{"compound": "AgCuTi", "space_group": "No. 156", "method": "r2SCAN", "resistivity times mean free path, ρλ (mean over directions) [10⁻¹⁶ Ω m²]": 9.280, "resistivity times mean free path, ρλ (in the basal plane) [10⁻¹⁶ Ω m²]": 7.902, "resistivity times mean free path, ρλ (along c) [10⁻¹⁶ Ω m²]": 14.25, "Poisson's ratio (Hill average)": 0.396, "longitudinal speed of sound in a polycrystal [km/s]": 4.368, "transverse speed of sound in a polycrystal [km/s]": 1.810}
{"compound": "NiPdSn2", "space_group": "No. 164", "method": "PBEsol", "resistivity times mean free path, ρλ (mean over directions) [10⁻¹⁶ Ω m²]": 9.224, "resistivity times mean free path, ρλ (in the basal plane) [10⁻¹⁶ Ω m²]": 7.433, "resistivity times mean free path, ρλ (along c) [10⁻¹⁶ Ω m²]": 17.80, "Poisson's ratio (Hill average)": 0.345, "longitudinal speed of sound in a polycrystal [km/s]": 4.470, "transverse speed of sound in a polycrystal [km/s]": 2.172}
{"compound": "CoCuMoRh", "space_group": "No. 119", "method": "PBEsol", "resistivity times mean free path, ρλ (mean over directions) [10⁻¹⁶ Ω m²]": 9.137, "resistivity times mean free path, ρλ (in the basal plane) [10⁻¹⁶ Ω m²]": 7.369, "resistivity times mean free path, ρλ (along c) [10⁻¹⁶ Ω m²]": 17.56, "Poisson's ratio (Hill average)": 0.340, "longitudinal speed of sound in a polycrystal [km/s]": 6.000, "transverse speed of sound in a polycrystal [km/s]": 2.955}
{"compound": "α-molybdenum diboride", "method": "PBEsol", "resistivity times mean free path, ρλ (mean over directions) [10⁻¹⁶ Ω m²]": 5.112, "resistivity times mean free path, ρλ (in the basal plane) [10⁻¹⁶ Ω m²]": 5.495, "resistivity times mean free path, ρλ (along c) [10⁻¹⁶ Ω m²]": 4.486, "Poisson's ratio (Hill average)": 0.268, "longitudinal speed of sound in a polycrystal [km/s]": 8.580, "transverse speed of sound in a polycrystal [km/s]": 4.834}
{"compound": "Mo2Ta", "space_group": "No. 139", "method": "PBEsol", "resistivity times mean free path, ρλ (mean over directions) [10⁻¹⁶ Ω m²]": 8.715, "resistivity times mean free path, ρλ (in the basal plane) [10⁻¹⁶ Ω m²]": 8.320, "resistivity times mean free path, ρλ (along c) [10⁻¹⁶ Ω m²]": 9.628, "Poisson's ratio (Hill average)": 0.304, "longitudinal speed of sound in a polycrystal [km/s]": 5.670, "transverse speed of sound in a polycrystal [km/s]": 3.007}
{"compound": "CuRuW2", "space_group": "No. 139", "method": "r2SCAN", "resistivity times mean free path, ρλ (mean over directions) [10⁻¹⁶ Ω m²]": 9.966, "resistivity times mean free path, ρλ (in the basal plane) [10⁻¹⁶ Ω m²]": 8.804, "resistivity times mean free path, ρλ (along c) [10⁻¹⁶ Ω m²]": 13.54, "Poisson's ratio (Hill average)": 0.349}
{"compound": "TiNbRu2", "space_group": "P4/mmm", "method": "PBEsol", "resistivity times mean free path, ρλ (mean over directions) [10⁻¹⁶ Ω m²]": 9.860, "resistivity times mean free path, ρλ (in the basal plane) [10⁻¹⁶ Ω m²]": 9.086, "resistivity times mean free path, ρλ (along c) [10⁻¹⁶ Ω m²]": 11.88, "Poisson's ratio (Hill average)": 0.334, "longitudinal speed of sound in a polycrystal [km/s]": 6.171, "transverse speed of sound in a polycrystal [km/s]": 3.084}
{"compound": "CHfNNb", "space_group": "No. 156", "method": "PBEsol", "resistivity times mean free path, ρλ (mean over directions) [10⁻¹⁶ Ω m²]": 24.96, "resistivity times mean free path, ρλ (in the basal plane) [10⁻¹⁶ Ω m²]": 36.97, "resistivity times mean free path, ρλ (along c) [10⁻¹⁶ Ω m²]": 15.13, "Poisson's ratio (Hill average)": 0.261, "longitudinal speed of sound in a polycrystal [km/s]": 6.819, "transverse speed of sound in a polycrystal [km/s]": 3.879}